Simulation summary

Calculations on Hg2SnGeP4 (No. 82) with SG4 yield a mean atomic volume of 23 Å³/atom. With PET-MAD-S 1.6 (machine-learned potential), we obtain for Pt2Ag5Au5 (Pmmm) (1 + 1 superlattice) a mean atomic volume of 17 Å³/atom. With DFT (PBEsol), we obtain for MgHf2In (P4/mmm) a mean atomic volume of 21 Å³/atom. Calculations on Fe3Cd (No. 223) with DFT (PBEsol) yield a mean atomic volume of 13 Å³/atom.